Simulation summary

crystal & system & method & remark & result \\
\hline
SiOCH model surface of methylated a-SiO$_2$ (2.8 Si-CH$_3$/nm², 1.4 OH/nm²) & reaction O-H* + AlEt3 → O-AlEt2* + C2H6 (AlEt3 = triethylaluminium) at a full inhibitor layer of (dimethylamino)trimethylsilane (bound by SiMe3(NMe2) + H* → SiC3H9* + C2H7N; 0.7 per nm²), 1.45 nm² cell, gas at 10 Pa & transition-state theory on r²SCAN+rVV10 & not checked against measurements; one patch of a glass that a learned potential made; the slab may have a lower form; with estimated vibrations & log10(net TOF / s⁻¹) at 150 °C, without competing reactions -7.6; log10(net TOF / s⁻¹) at 250 °C, without competing reactions -6.6; log10(net TOF / s⁻¹) at 350 °C, without competing reactions -5.9 \\
clean (110) surface of tungsten & reaction HfCp(NMe2)3 → Hf(C5H5)(NMe2)2* + NMe2* (HfCp(NMe2)3 = (cyclopentadienyl)tris(dimethylamido)hafnium) at a full inhibitor layer of N,N-dimethylaniline (bound by PhNMe2 → C8H10N* + ½ H2; 2.0 per nm²), 1.48 nm² cell, gas at 10 Pa & transition-state theory on optB88-vdW//r²SCAN+rVV10 & not checked against measurements; from a constrained structure, not a true saddle; the final products' energy is unknown; with estimated vibrations & log10(net TOF / s⁻¹) at 150 °C, without competing reactions -73.8; log10(net TOF / s⁻¹) at 250 °C, without competing reactions -61.1; log10(net TOF / s⁻¹) at 350 °C, without competing reactions -52.4 \\
amorphous Si3N4 with 4.3 NH2 and 4.3 NH per nm² & reaction N-H* + WF6 → N-WF5* + HF at a full inhibitor layer of acetylacetone (enol) (bound by Hacac + NH2* → C5H7O2* + NH3; 3.4 per nm²), 1.16 nm² cell, gas at 10 Pa & transition-state theory on r²SCAN+rVV10 & not checked against measurements; a structure isn't fully relaxed; from a constrained structure, not a true saddle; its edge-sharing tetrahedra may be unusually reactive; one patch of a glass that a learned potential made; the final products' energy is unknown; the slab has a lower form; with estimated vibrations & log10(net TOF / s⁻¹) at 250 °C, without competing reactions -31.5; log10(net TOF / s⁻¹) at 400 °C, without competing reactions -24.2; log10(net TOF / s⁻¹) at 550 °C, without competing reactions -19.6 \\
amorphous HfO$_2$ surface with an OH density of 6.7 nm⁻² & reaction O-H* + Hf(NEtMe)4 → O-Hf(NEtMe)3* + HNEtMe (Hf(NEtMe)4 = tetrakis(ethylmethylamido)hafnium) at a full inhibitor layer of butanethiol (bound by BuSH + OH* → C4H9S* + H2O; 3.3 per nm²), 1.19 nm² cell, gas at 10 Pa & transition-state theory on ωB97M-V//r²SCAN+rVV10 & not checked against measurements; a surface atom is drawn up, over an unknown barrier; from a constrained structure, not a true saddle; one patch of a glass that a learned potential made; the separated products may be too high; with estimated vibrations & log10(net TOF / s⁻¹) at 150 °C, without competing reactions -14.0; log10(net TOF / s⁻¹) at 250 °C, without competing reactions -12.7; log10(net TOF / s⁻¹) at 350 °C, without competing reactions -11.8 \\
clean (0001) surface of ruthenium & reaction Ti(NMe2)4 → C8H23N4Ti* + H* (by C-H scission; Ti(NMe2)4 = tetrakis(dimethylamido)titanium) at a full inhibitor layer of (dimethylamino)trimethylsilane (bound by SiMe3(NMe2) → SiC5H14N* + ½ H2; 1.9 per nm²), 1.57 nm² cell, gas at 10 Pa & transition-state theory on r²SCAN+rVV10 & not checked against measurements; assumes that the H is carried off; the inhibitors move aside, over an unknown barrier; with estimated vibrations & log10(net TOF / s⁻¹) at 150 °C, without competing reactions -12.1; log10(net TOF / s⁻¹) at 250 °C, without competing reactions -11.1; log10(net TOF / s⁻¹) at 350 °C, without competing reactions -10.4 \\
clean (110) surface of molybdenum & reaction MoCl5 → MoCl5* (between the inhibitors) at a full inhibitor layer of butylamine (bound by BuNH2 → C4H10N* + ½ H2; 5.9 per nm²), 1.54 nm² cell, gas at 10 Pa & transition-state theory on r²SCAN+rVV10 & not checked against measurements; each molecule is taken to wait as the bound ion; from a constrained structure, not a true saddle; the adsorbed precursor is ionized, so this holds only at about one per cell; the inhibitors move aside, over an unknown barrier; the top may be a constrained point on the way into the layer; with estimated vibrations & log10(net TOF / s⁻¹) at 250 °C, without competing reactions -7.2; log10(net TOF / s⁻¹) at 400 °C, without competing reactions -4.3; log10(net TOF / s⁻¹) at 550 °C, without competing reactions -3.6 \\
amorphous Al$_2$O$_3$ surface with an OH density of 7.2 nm⁻² & reaction Ru(tmm)(CO)3 → Ru(tmm)(CO)2* + CO (Ru(tmm)(CO)3 = tricarbonyl(trimethylenemethane)ruthenium) at a full inhibitor layer of acetic acid (bound by AcOH + OH* → C2H3O2* + H2O; 5.4 per nm²), 1.11 nm² cell, gas at 10 Pa & transition-state theory on r²SCAN+rVV10 & not checked against measurements; a higher saddle may lie on the way; a surface atom is drawn up, over an unknown barrier; an unconfirmed saddle; one patch of a glass that a learned potential made; the reference layer relaxed to a lower form; the slab has a lower form; with estimated vibrations & log10(net TOF / s⁻¹) at 150 °C, without competing reactions -30.9; log10(net TOF / s⁻¹) at 250 °C, without competing reactions -25.1; log10(net TOF / s⁻¹) at 350 °C, without competing reactions -21.1 \\
bare TiN(100) & reaction MoCl5 → MoCl4* + Cl* at a full inhibitor layer of acetylacetone (enol) (bound by Hacac → C5H7O2* + ½ H2; 3.4 per nm²), 1.78 nm² cell, gas at 10 Pa & transition-state theory on optB88-vdW//r²SCAN+rVV10 & not checked against measurements; a product has no bond to the surface, and might desorb; each molecule is taken to wait as the bound ion; the adsorbed precursor is ionized, so this holds only at about one per cell; the product can fall back, so it assumes a further step that takes 1 s; with estimated vibrations & log10(net TOF / s⁻¹) at 250 °C, without competing reactions -5.3; log10(net TOF / s⁻¹) at 400 °C, without competing reactions -4.5; log10(net TOF / s⁻¹) at 550 °C, without competing reactions -4.7 \\